DFT results

Q: What does harmonic transition-state theory on RPBE//rev-vdW-DF2 give for the reaction MoH(Cp)* → Mo(Cp)* + H* on Mo/Si-terminated tetragonal MoSi2(110)?
A: The log10 of the forward rate constant in s⁻¹ (200 °C) is 7.6, the log10 of the forward rate constant in s⁻¹ (300 °C) is 8.8, the log10 of the forward rate constant in s⁻¹ (400 °C) is 9.6 and the log10 of the backward rate constant in s⁻¹ (300 °C, per site at unit coverages) is 12.7.

Task: estimate the harmonic transition-state theory on rev-vdW-DF2 result for TaCl(ads) → Ta(ads) + Cl(ads) on Al3Ta(110) (Al termination) with 17.2 Al nm⁻² preadsorbed (supercell area of 1.4 nm²) (remark: this method missed its lab check on clean surfaces' barriers; the surface itself rearranges; an adsorbed state may be short-lived; a lower path, on which other bonds change too, may exist).
Answer: log10 of the backward rate constant in s⁻¹ (300 °C, per site at unit coverages) 11.7

Task: estimate the PBEsol ΔSCF on r2SCAN+rVV10 geometries result for a C atom (in C4H12NO3Si; bonded to 3 H and O) of the adsorbed product of the step O-SiMe2(NMe2)* + O3 → O-SiMe(NMe2)(OOOMe)* (earlier: SiMe2(NMe2)2 binds at O-H and loses NMe2 as HNMe2) on hydroxylated α-cristobalite SiO2(101) (single silanols, 4.9 OH/nm²) (θ = 0.61 nm⁻²) (remark: not checked against measurements; the product may have lower forms).
Answer: core-level C 1s binding-energy shift (relative to C bonded to 3 H and Si in gaseous SiMe2(NMe2)2) 1.85 eV

Task: estimate the r2SCAN+rVV10 result for the band of the antisymmetric Hf-O stretch of OH bonded to two Hf (mixed with the antisymmetric Hf-N stretch of NH bonded to three Hf; one mode per cell) at the reacting site after the step N-H* + HfCl4 → N-HfCl3* + HCl on aminated monoclinic HfO2(001) with 3.8 bridging NH2 and 3.8 bridging OH per square nanometre (1.1 nm² surface cell) (remark: the product may have lower forms; less sure, as it couples to atoms that were held).
Answer: share of the named motion in the band 46 %

Q: What does r2SCAN on r2SCAN+rVV10 geometries give for a surface Cu atom (bonded to 8 Cu, and to C and In of the adsorbate; 0.2 Å above the adsorbate-free surface's top heavy atom; one of 2 alike) beside reacted InMe3 (split into CH3In (on Cu) and 2 × CH3 (on Cu)) on pristine Cu(100) (θ = 0.99 nm⁻²) (remark: other products may be lower)?
A: The Bader charge of Cu (ground state) is 0.14 e and the Bader charge of Cu (with the core hole, counting its charge) is 0.63 e.

Q: What does HISS give for Pt on In's site in zinc-blende InP (F-43m) (net spin 3 μB at charge 0 and 2 μB at charge -1) (remark: the spin is unsure)?
A: The mass-weighted displacement ΔQ between the charge states (0/-1) is 3.59 amu^½ Å and the largest displacement of an atom between the charge states (0/-1) is 0.15 Å.

Q: What does r2SCAN ΔSCF on r2SCAN+rVV10 geometries give for a surface Ru atom (bonded to 9 Ru, and to N of the adsorbate; 1.1 Å below the adsorbate-free surface's top heavy atom) beside intact adsorbed HNEtMe on Ru(0001)-(2×2) with 0.25 ML of O in hcp sites (θ = 0.99 nm⁻²) (remark: its lab check passed, but had no case like this)?
A: The core-level Ru 3d5/2 binding energy (from the Fermi level, calibrated to one measured line) is 279.67 eV, the core-level Ru 3d5/2 binding-energy shift (relative to the substrate's own line) is -0.33 eV, the initial-state part of the Ru 3d5/2 shift (relative to the substrate's own line) is -0.31 eV and the final-state (screening) part of the Ru 3d5/2 shift (relative to the substrate's own line) is -0.02 eV.

Task: estimate the DD-PBE0 result for self-trapped holes (a peroxide at charge +2) in amorphous Ga-Zn oxide (Ga:Zn = 5:1) (within a few Å of a VBM O site, initial bonds: O–Ga 1.82 Å, O–Ga 1.86 Å, O–Ga 1.92 Å) (remark: a learned potential made the glass; not checked against measurements, and a related check on crystals missed; one site in one model).
Answer: transition level below conduction band (+2/0) 3.17 eV and transition level above valence band (+2/0) 1.68 eV

Q: What does harmonic transition-state theory on rev-vdW-DF2 give for the reaction TaH2(NH3)Cp2* → TaH(NH3)Cp2* + H* on N-terminated ε-TaN(10-11) (remark: this method missed its lab check on barriers; an adsorbate's ring lies on the surface, and has nearly left its metal)?
A: The log10 of the forward rate constant in s⁻¹ (200 °C) is 7.6, the log10 of the forward rate constant in s⁻¹ (300 °C) is 8.6, the log10 of the forward rate constant in s⁻¹ (400 °C) is 9.3 and the log10 of the backward rate constant in s⁻¹ (300 °C, per site at unit coverages) is 3.8.

Task: estimate the PBE0-D3(BJ)//ωB97X-D3(BJ) result for the gas-phase ligand-exchange reaction Ta(N(CH3)2)5 + BH3 → TaH(N(CH3)2)4 + BH2N(CH3)2 (remark: not checked against measurements).
Answer: transition-state enthalpy at 298 K (relative to the separated reactants, singlet path, step 2 of 2) -117.1 kJ/mol

Q: What does HSE06 on r2SCAN+rVV10 geometries give for polar orthorhombic (Pca21) Hf0.5Zr0.5O2 ((101) film at +1% biaxial strain, one quasi-random Hf16Zr16O64 cell, uniform polarization reversal with the polar and spacer layers swapping roles) (remark: another path to the same state is lower)?
A: The theoretical band gap (at the transition state) is 6.15 eV.

Q: What does HSE06 ΔSCF give for an O atom (bonded to 1 Si at 1.66 Å and 1 As at 1.80 Å with an angle of 115°; bonded to the added As; 1.0 Å into the amorphous Si3N4 from the interface) at a Si dangling bond (backed by two N and one O) with As in place of the Si (charge 0; 0.4 Å into the amorphous Si3N4 from the interface) in a stack of layer of SiO2 on top of Si3N4 (remark: atoms' shifts narrowly missed their lab check; one small model of the interface)?
A: The core-level O 1s binding-energy shift (relative to the same atom without the defect) is -0.59 eV.